Computed values

Crystal & System & Functional & Remark & log10 of the uptake selectivity for Cu(111) over SiO$_{2}$ (ratio of rates) at 150 °C & log10 of the uptake selectivity for Cu(111) over SiO$_{2}$ (ratio of rates) at 250 °C \\
\hline
clean Cu(111) surface versus an a-SiO$_{2}$ surface with 4.1 OH groups per nm² & initial uptake of dichlorobis(cyclopentadienyl)hafnium after the inhibitor acetic acid (100 Pa; a layer with a one-molecule gap in each cell wherever it stays), precursor at 10 Pa & transition-state theory on r2SCAN+rVV10 (no better than guessing on published processes) & this method missed its lab check on sticking probabilities; first steps on ideal surfaces, not a film's selectivity; one patch of a glass that a learned potential made; the reference surface relaxed to a lower form; the slab has a lower form; this approach missed its lab check on selectivity; uptake on Cu(111) may be too low; uptake on SiO2 may be too high & -4.3 & -3.3 \\